HSE06-D3//r2SCAN+rVV10 predicts that InMe3 adsorbed on β-Si3N4(0001) with 6.0 Cl and 6.0 NH per nm² (coverage 0.67 per nm², intact) (remark: not checked against measurements; at best metastable, as a reacted form is lower in r2SCAN+rVV10) has a binding energy to the surface (negative if bound) of -0.52 eV.
rev-vdW-DF2 gives the band of the O-H stretch of OH bonded to Hf and Si (one mode per cell) at the reacting site after the step Hf-O-H* + ZnEt2 → Hf-O-ZnEt* + C2H6 (earlier: HfCl4 binds at O-H and loses Cl as HCl, then H2O replaces the grafted group's Cl with OH, releasing HCl (three times)) on α-cristobalite SiO$_{2}$(101) with a single-silanol density of 4.9 nm⁻² (1.6 nm² cell) (remark: not checked against measurements; the product may have lower forms) a surface-normal component of the infrared intensity per cell of 12 km/mol.
rev-vdW-DF2 gives the band of the Al-O stretch of O bonded to Al and two Hf (mixed with the skeletal bend at Hf bonded to six O; one mode per cell) at the reacting site after the step O-H* + AlEt3 → O-AlEt2* + C2H6 on hydroxylated monoclinic HfO$_{2}$(-111) slab carrying 2.3 bridging and 2.3 terminal OH groups per square nanometer (1.3 nm² cell) (remark: not checked against measurements; the product may have lower forms) a surface-normal component of the infrared intensity per cell of 100 km/mol.
optB86b-vdW on r2SCAN geometries gives vacancy-mediated yttrium diffusion in tetragonal Ru$_{2}$Al$_{3}$ (I4/mmm) (on Ru's site, paired with a vacancy of Ru) (remark: not checked against measurements) a vacancy–solute binding energy, positive for attraction of 0.99 eV.
r2SCAN+rVV10//rev-vdW-DF2 gives AlH$_{3}$Cl* → AlH$_{2}$Cl* + H* on θ-CuAl$_{2}$(101) (Al/Cu-terminated) (remark: this method puts whole depositions too far uphill) an energy of reaction with all species adsorbed separately of -0.46 eV.
r2SCAN molecular dynamics predicts that the recoil ejection of SiBr from the surface of H-terminated Si(111) (initially one H per surface Si) with 5.2 H atoms per nm² replaced by Br (kick along the outward normal to the group SiBr as a whole, which has 3 Si-Si bonds to the surface and whose Si lies 2.23 Å below the highest atom, 1.15 nm² cell at 0 K, one trajectory after a recoil of 16.42 eV, the departing fragment being the kicked atoms with any ligands that hung on them, less any that have broken away) has a surface-normal kinetic energy of the escaping fragment at 82.49 fs of 6.60 eV and a surface-normal kinetic energy of the escaping fragment at 95.69 fs of 6.01 eV.
HSE06 at r2SCAN's lattice predicts that C on Al's site next to Ga on Al's site in α-Al2O3 (R-3c) (charge +3, C1 symmetry) has a mean C–O distance (defect C to 3 O neighbours) of 1.291 Å.
rev-vdW-DF2 gives an ordered monolayer of the thiol C11H22S (R-SH → RS* + ½ H2, R = undec-10-enyl) on (111) face of bare gold (3.92 molecules per nm², 2 per cell) (remark: without the metal adatoms that real thiolates bind; without the herringbone reconstruction) a tail gauche bond count of 0 per cell, a mean number of adsorbate–substrate bonds of 2 per molecule and a mean bonding distance between sulfur in the molecule and gold in the surface of 2.47 Å.
r2SCAN ΔSCF predicts that a metal with a share of the trapped electrons at interstitial H (charge -1; with two electrons trapped on metals) in amorphous In-Ga-Zn-O (In:Ga:Zn = 1:4:1) (remark: not checked against measurements; a learned potential made the glass; without the cell's charged background, about 0.2 eV higher per unit of positive charge; some sites may ionize in a larger cell; some sites aren't minima in HSE06; most sites include a lasting rearrangement of the glass; most sites are probably less stable than at charge +1) has an average In 3d binding energy shift for 33 sites occupied by In, with respect to the In average in the defect-free film of -0.51 eV, a minimum In 3d core-level shift (CLS) across 33 In sites, referenced to the mean In binding energy in the defect-free film of -0.88 eV, an In 3d BE shift vs. the defect-free film's In mean (highest of 33 sites occupied by In) of -0.06 eV, an average In 3d chemical shift for indium bonded to 3 O (9 sites, relative to the mean indium binding energy in the defect-free film) of -0.45 eV, an average In 3d chemical shift for indium bonded to 4 O (16 sites, relative to the mean indium binding energy in the defect-free film) of -0.53 eV and an average In 3d chemical shift for indium bonded to 5 O (8 sites, relative to the mean indium binding energy in the defect-free film) of -0.52 eV.
harmonic transition-state theory on RPBE//rev-vdW-DF2 predicts that the surface reaction Ir(cyclo[CCHCHCHCH])(cod)(ads) → Ir(cod)(ads) + cyclo[CCHCHCHCH](ads) on Ir(100) (cod: 1,5-cyclooctadiene) (remark: only an estimate, as no saddle converged) has a common logarithm of the rate constant of the back reaction in s⁻¹ per site, at 300 °C and unit coverages of 9.9.
harmonic transition-state theory on rev-vdW-DF2 gives the reaction CH3O* → CH3* + O* on Mo/Si-terminated tetragonal MoSi2(110) (remark: this method missed its lab check on barriers) a lg(k$_{fwd}$/s⁻¹) at 200 °C of 0.4, a lg(k$_{fwd}$/s⁻¹) at 300 °C of 2.5, a lg(k$_{fwd}$/s⁻¹) at 400 °C of 4.0 and a common logarithm of the rate constant of the back reaction in s⁻¹ per site, at 300 °C and unit coverages of -3.9.
HSE06 predicts that Ni_ad on free-standing ML 2H-WS$_{2}$ at 2% tensile biaxial strain (remark: not checked against measurements) has a binding energy of the free neutral atom to the sheet (positive if bound) of 1.73 eV.
HSE06 predicts that monoclinic (P21/c) HfO2 with C on 3.12% of the anion sites and compensating vacancies on 3.12% of the O sites (stress-free, Hf32C2O60 cell) (remark: not checked against measurements) has an ε$_{∞}$ (mean) of 4.43.
HSE06 on r2SCAN geometries gives an In atom (bonded to 5 O; 3.95 Å from the defect) at an O vacancy holding one H (charge -1; as H on metal; the missing O was bonded to 1 In, 1 Ga and 2 Zn; nearest metals Zn at 1.3 Å, Ga at 1.9 Å, Zn at 1.9 Å, In at 2.6 Å and Ga at 3.2 Å) in a-InGaZnO$_{4}$ (cooling rate 3 K/ps) (remark: such values missed their lab check, which had only other elements; a learned potential made the glass; it may ionize in a larger cell; metals trap two of the electrons, and in HSE06 such forms are almost never as stable as charge +1; the sign means little, as η is near 1) a QCC C_Q for In-115 of -95 MHz.
LC-ωPBE-D3(BJ)/SMD//B3LYP-D4 predicts that the reaction of the F⁻ anion with In(OH)F(H$_{2}$O)–NHIn(OH)$_{2}$(H$_{2}$O) (model compound for InN) that cleaves the In–N linkage in water (3 further explicit waters, etchant at 1 mol/L, a path on which the metal first binds the new group) (remark: this method missed its lab check; the metal has fewer neighbors than in many solids, so may react far more easily than its film; the metal may hold too few waters; ωB97M-V's barriers on metals are below measured ones; forms with a further bridge, which can be much lower, were left out) has a log10 of the pseudo-first-order Eyring rate constant per bond in s⁻¹ at 25 °C and 1 mol/L etchant of 0.5.
HSE06 (partly with r2SCAN force constants) + T-matrix gives a vacancy on the Si sublattice of β-silicon carbide (charge +2) (remark: not checked against measurements; the defect's scattering is probably a little low; a charged defect's resonance can depend on the cell's size; the change in the bonds probably reaches beyond the atoms calculated; rough, as its electronic state depends on the k-points; a lower structure may have been missed; this charge state may not be the stable one) a lowest resonant phonon-scattering frequency, sharp or broad, from the scattering phase shifts of 11 THz.
HSE06 on r2SCAN geometries gives an O atom (bonded to 1 Ga and 3 Zn; 3.79 Å from the defect) at an O vacancy (charge +2; the missing O was bonded to 1 Ga and 3 Zn; nearest metals Zn at 2.1 Å, Zn at 2.3 Å, Zn at 2.5 Å, Ga at 3.1 Å and Zn at 3.3 Å) in amorphous gallium zinc oxide with an atomic Ga:Zn ratio of 1:2 (remark: such values missed their lab check; a learned potential made the glass; includes a lasting rearrangement of the glass) a ¹⁷O quadrupole coupling C_Q (eQV_zz/h) of -2.57 MHz.
CCSD(T)//ωB97X-D3(BJ) predicts that the gas-phase dissociative electron attachment e⁻ + Si(CH2SiMe3)F3 → Si(CH2SiMe3)F2⁻ + F (remark: not checked against measurements) has a thermochemical threshold at 0 K of 5.34 eV.
r²SCAN predicts that the point defect W$_{\mathrm{Zr}}$ in m-zirconium dioxide (remark: this charge state isn't settled) has a net atomic charge of W from Bader analysis, defect charge state -3 of 1.42 e and a net atomic charge of W from Bader analysis, defect charge state -4 of 1.17 e.
HSE06 predicts that interstitial H in the near-interface region of the HfO$_{2}$/In-terminated InAs(001) system (7.1 Å into the InAs from interface 2, the lower cation-terminated (001) face of InAs against HfO2, bonded to 1 As at charge +1, bonded to 1 In at charge -1) (remark: one site in one model; one charge is only metastable; its depth differs with its charge; this method missed its lab check; includes rebonding) has an E$_{T}$,vert(0→+1) − E$_{V}$(InAs) of 0.53 eV, a Franck-Condon relaxation energy in charge state +1 after the vertical transition from 0 of 0.83 eV and a total mass-weighted displacement, +1/0 of 9.5 amu^½ Å.
B3LYP-D4/C-PCM with no outer waters gives [ReO$_{3}$(C$_{2}$H$_{4}$O$_{2}$)(OH)]⁰(aq) (distorted trigonal bipyramidal, singlet, ligand bound by 1 carboxyl O, protonated at carboxyl O; ligand, in any protonation state: acetate) a length of the O–H bond to the most positive H atom of 0.978 Å, a ZPE of 224.4 kJ mol⁻¹ and a coordination number of rhenium of 5.
DD-r2SCAN gives a vacancy of Zn next to interstitial H in ZnTe (F-43m) (in its lowest form at each charge) (remark: not checked against measurements) a (0/-) charge transition level above the VBM of 0.23 eV, a pressure coefficient of the (0/-1) transition level relative to the valence band maximum of -13 meV/GPa and a pressure coefficient of E$_{C}$ − ε(0/-1) of 118 meV/GPa.
PBE0-D3(BJ)/SMD//B3LYP-D4 predicts that the reaction of the OH⁻ anion with Al(OH)$_{2}$(H$_{2}$O)–PH$_{2}$ (model compound for AlP) that cleaves the Al–P linkage in water (3 further explicit waters, etchant at 1 mol/L, hydrolysis) (remark: this method missed its lab check; includes the metal's uptake of water; the metal may hold too few waters) has a free energy of the pre-reaction complex with respect to the isolated reactants at 25 °C of -68.0 kJ mol⁻¹, a Gibbs free energy of the 1st TS referenced to reactants at infinite separation, Al–P bond cleavage, T = 25 °C of -32.8 kJ mol⁻¹, a Gibbs energy of the intermediate relative to the separated reactants, with the bond broken and no new group other than water on the metal, 25 °C of -58.0 kJ mol⁻¹ and a Gibbs free energy of the product complex relative to the separated reactants at 25 °C of -127.5 kJ mol⁻¹.
HSE06 predicts that a Si dangling bond backed by two Si and one O near the SiO$_{2}$/Si$_{0.75}$Ge$_{0.25}$(001) interface, with the Si$_{0.75}$Ge$_{0.25}$ strained to Si (0.7 Å into the Si0.75Ge0.25 from interface 2, total charge +1, reaction: Si-H → bare Si + H on a nearby anion) (remark: one path at one site in one model; this method missed its lab check) has a ΔE$_{TS}$ vs. neutral passivated site and a hole at the Si$_{0.75}$Ge$_{0.25}$ valence band maximum of 1.95 eV and a final-state energy vs. neutral passivated site plus a hole at E$_{V}$ of Si$_{0.75}$Ge$_{0.25}$ of 1.92 eV.